Calculated properties

Crystal & Symmetry & Case & Method & Remark & Ionization energy [eV] \\
\hline
cadmium metastannate & P2$_1$/m, #11 & (010)-oriented surface, 6.5 Å thick & GGA-PBEsol & - & 6.36 \\
plumbous oxide & P2$_1$2$_1$2$_1$, #19 & (100)-oriented surface, 7.9 Å thick & r2SCAN+rVV10 & - & 4.48 \\
SnFr$_2$I$_4$ & - & (100)-oriented slab, thickness t ≈ 9 Å (ordered-cell indices), Br substitution at the outermost I sites & r²SCAN & - & 4.72 \\
GeAsSe & C2/m, #12 & 2D slab, 2 layers thick & HSE06+D3 & - & 5.23 \\
orthorhombic perovskite VScO$_3$ & - & (001)-oriented surface, 7.5 Å thick & r²SCAN & - & 4.17 \\
CrRbSe$_2$ & P-3m1, #164 & (11-20)-oriented surface, 7.6 Å thick & r²SCAN & - & 3.45 \\
melilite-type Y$_2$Be$_2$SiO$_7$ & - & (100)-oriented surface, 10.9 Å thick & GGA-PBEsol & - & 5.85 \\
As2S2Se & P21/c & sheet, 1 layer & HISS & - & 6.56 \\
Al4AsSb3 & P3m1 & (11-20) surface, 6.4 Å film & r²SCAN & - & 5.33 \\
KNa2P & Pmmn & (010) surface, 16.0 Å film & HSE & - & 2.88 \\
clinopyroxene NaScGe2O6 & - & (001) facet, slab thickness = 5.3 Å & BEEF-vdW & - & 6.30 \\
Ag2HgGeS2Te2 & Fmm2 & (110) surface, 15.0 Å film & GGA-PBEsol & - & 4.92 \\
HgCu$_2$GeS$_3$Se & Cm, #8 & (010)-oriented surface, 3.9 Å thick & HSE & - & 6.50 \\
AlAuS$_2$ & P2/c, #13 & (010)-oriented surface, 3.5 Å thick & mTASK & - & 5.33 \\
MnMg$_4$STe$_4$ & I-4, #82 & (100)-oriented surface, 19.7 Å thick & HISS & - & 5.94 \\
Sr$_2$SbSnP & P2$_1$/m, #11 & (010)-oriented surface, 4.4 Å thick & r²SCAN & - & 4.10 \\
antipolar orthorhombic zirconium(IV) oxide & - & (010)-oriented surface, 5.0 Å thick & HISS & - & 8.87 \\
tristrontium diarsenide & Immm, #71 & (010)-oriented surface, 11.9 Å thick & r2SCAN+rVV10 & - & 3.14 \\
AlGaBAs$_3$ & Cm, #8 & (010)-oriented surface, 5.6 Å thick & HSE & - & 5.56 \\
Li$_6$S$_2$Se & I4/mmm, #139 & (101)-oriented surface, 4.0 Å thick & HSE & - & 5.55 \\
B$_5$PAs$_3$Sb & R3m, #160 & (11-20)-oriented surface, 6.8 Å thick & MS-PBEl & - & 5.29 \\
Li6UO6 & R-3m & (10-11) surface, 10.3 Å film & HSE & - & 5.71 \\
BiLaO$_3$ & Pnma, #62 & (100)-oriented surface, 6.5 Å thick & GGA-PBEsol & - & 5.42 \\
AlNaSe$_2$ & C2/c, #15 & (010)-oriented surface, 13.2 Å thick & MS1 & - & 6.16 \\
Pt$_2$HfS$_6$ & R-3, #148 & 2D slab, 3 layers thick & r2SCAN+D3(BJ)-ATM & - & 6.35 \\
CuScOS & P4/nmm, #129 & (100)-oriented surface, 10.8 Å thick & r2SCAN+D3(BJ)-ATM & doubtful: the cells may differ in a second way, such as a distortion that only some of them made, so their differences needn't come from the stated change & 4.26 \\
BiSb2GaSe6 & - & sheet & r²SCAN & doubtful & 5.67 \\
NaH$_3$O$_2$ & Pbca, #61 & 2D slab, 1L & r2SCAN+D3(BJ) & - & 5.97 \\
LuTeH & P-6m2, #187 & (11-20)-oriented surface, 5.8 Å thick & HISS & - & 5.15 \\
thallium monofluoride & Pmmn, #59 & (010)-oriented surface, 13.3 Å thick & r²SCAN & - & 5.56 \\
PbIn$_2$HgCl$_4$ & C2/m, #12 & (010)-oriented surface, 6.5 Å thick & GGA-PBEsol & - & 5.04 \\
InCaO$_2$Cl & C2/m, #12 & (100)-oriented surface, 16.2 Å thick & HISS & - & 7.74 \\